DFT results

crystal, symmetry, case, functional, result
MnMoSi2, No. 4, -, DFT (PBE), E_form -0.3 eV atom⁻¹
Ni2GeSi, P21/m, at 2.5 GPa, DFT (PBEsol), a 5.159 angstrom; lattice constant b 3.402 angstrom; c-axis length 5.604 angstrom; calculated density 7.364 g/cm^3; nearest-neighbor distance averaged over all atoms 2.283 angstrom; min. Si–1NN distance 2.256 angstrom
NaAg4Sb2, No. 166, under uniaxial strain of +1.5% in the [1-100] direction, PET-OMat-S (machine-learned potential), volume 24 Å³/atom
BAl3N2P2, No. 6, -, DFT (PBE), wavenumber of the lowest-lying optical phonon at the Brillouin zone centre (negative if imaginary) 147.6 cm^-1
K4PtNi, No. 166, under uniaxial strain of -1% in the [1-100] direction, DFT (PBEsol), theoretical band gap 0.0 eV
Rb2LiFeF6, No. 164, -, DFT (PBE), largest local magnetic moment (spin contribution) 3.902 Bohr magnetons
YLuSi2O7, C2, -, DFT (PBEsol), electron effective mass 0.48 m0
Sr2AlBiO6, No. 123, -, SevenNet-l3i5 (machine-learned potential), G_VRH 84.24 GPa; Young's modulus (Voigt–Reuss–Hill average) 206.3 GPa; C11 259.2 GPa; C12 64.57 GPa; C13 59.38 GPa; C33 238.8 GPa
Ag3ScF2Cl4, I4/mmm, -, PET-MAD-S 1.6 (machine-learned potential), wavenumber of the lowest-lying optical phonon at the Brillouin zone centre (negative if imaginary) -49.38 cm^-1
Ti2CO2, I-4m2, at 3 GPa, PET-MAD-S 1.6+D3(BJ) (machine-learned potential), volume 12 Å³/atom
ordered W0.5Mo0.5O3, No. 38, 1.5 GPa, DFT (PBE), maximum first-shell bond length around oxygen 1.904 angstrom; volumetric change -1.295 %
ordered Ga0.5Al0.5N, No. 156, -, PBEsol+D3(BJ), theoretical band gap 2.6 eV
LaVO2S, P4/mmm, at 4 GPa, DFT (PBEsol), theoretical band gap 0.0 eV
ordered NbAs0.25P0.75, No. 8, -, DFT (PBE), volume 16 Å³/atom
ordered Al0.75In0.25As, No. 215, under uniaxial strain of -0.5% in the [110] direction, GFN1-xTB (tight binding), volume 23 Å³/atom
ordered BaTi0.5Zr0.5O3, No. 123, 3 GPa, DFT (PBEsol), a 4.074 angstrom; c-axis length 8.085 angstrom; calculated density 6.309 g/cm^3; nearest-neighbor distance averaged over all atoms 2.162 angstrom; min. Zr–1NN distance 2.037 angstrom; maximum first-shell bond length around zirconium 2.109 angstrom